Calculated properties

trigonal Mn2Rh3Sb (#164) (-1.5% biaxial strain parallel to (0001)) was studied in AM05, where its computed electronic band gap equals 0.00 eV.

Within GGA-PBEsol, tetragonal KNi2Te2 (#139) is found to have a density of states N(E) averaged over approximately E_F ± 0.2 eV of 0.951 states/eV per atom, a Hill-averaged shear modulus G_H of 10.91 GPa, an E_Hill of 29.86 GPa, a single-crystal elastic constant C11 of 66.10 GPa, a single-crystal elastic constant C12 of 24.90 GPa and a single-crystal elastic constant C13 of 34.86 GPa.

rhombohedral AuInSe2 (#166) was studied in GGA-PBEsol, where its ΔH_f equals -0.25 eV per atom.

Within CAM-B3LYP, Ga4NPAs2 (Pmm2) (remark: doubtful: it includes the strain energy of another functional's geometry) is found to have a relative energy vs. P-4m2 ordering of -5.369 meV atom⁻¹.

Within AM05, orthorhombic ZrMoSi (#62) (remark: doubtful: it includes the strain energy of another functional's geometry) is found to have a ΔH_f of -0.79 eV per atom.

Within PET-MAD-S 1.6 (machine-learned potential), monoclinic La4SeS4 (#12) is found to have a compression modulus of 55 GPa.

hexagonal LaBiIn2O6 (#187) was studied in GGA-PBEsol, where its hole eff. mass (directional harmonic avg.) equals 1.943 m_e.

Within PET-OMat-S (machine-learned potential), MnAu5 (C2/m) is found to have a lowest zone-center optical phonon frequency (negative if imaginary) of 50.73 cm^-1.

Within rev-vdW-DF2, rhombohedral Na2PdI6 (#148) is found to have an average volume per atom of 34.6 Å³/atom.

In3Sn5 (Pmmm) was studied in GGA-PBEsol, where its computed electronic band gap equals 0.00 eV.

monoclinic Au4Ni2Li3 (#12) was studied in GGA-PBEsol, where its ΔH_f equals -0.24 eV per atom.

Within GFN1-xTB (tight binding), orthorhombic ordered Si0.5Ge0.375Sn0.125 (#25) (+1.5% biaxial strain parallel to (010)) (remark: without LO-TO splitting) is found to have a highest phonon wavenumber at q = 0 (without LO–TO splitting) of 347 cm^-1.

tetragonal Cu9AuSn2 (#123) (constrained to the Pd9AuSn2 lattice) was studied in GGA-PBEsol, where its density of states N(E) averaged over approximately E_F ± 0.4 eV equals 0.338 states/eV per atom.

Within MACE-MPA-0 (machine-learned potential), Mn2NiGaN (P4/mmm) is found to have a Hill-averaged shear modulus G_H of 70.31 GPa, an E_Hill of 180.7 GPa, a single-crystal elastic constant C11 of 233.7 GPa, a single-crystal elastic constant C12 of 55.83 GPa, a single-crystal elastic constant C13 of 101.1 GPa and a single-crystal elastic constant C33 of 302.8 GPa.

hexagonal HfPdP (#189) was studied in HSE06, where its computed electronic band gap equals 0.00 eV.

trigonal CoNi3Pd2 (#156) was studied in MACE-MPA-0 (machine-learned potential), where its ΔH_f equals 0.06 eV per atom.